We ran DFT (LDA) on cubic hafnium sulfide HfS2 (#205) (remark: doubtful: it includes the strain energy of another functional's geometry) and found that its energy relative to the octahedral (1T) structure is 255.0 meV/atom.
We ran LDA+SOC on cubic hafnium selenide HfSe2 (#205) (remark: doubtful: it includes the strain energy of another functional's geometry) and found that its energy relative to the octahedral (1T) structure is 291.1 meV/atom.
When cubic chromium telluride CrTe2 (#205) is calculated with DFT (LDA) (remark: doubtful: it includes the strain energy of another functional's geometry), the energy relative to the octahedral (1T) structure is 35.75 meV/atom.
We ran rVV10 on hexagonal zirconium telluride ZrTe2 (#194) and found that its energy relative to the octahedral (1T) structure is 115.5 meV/atom.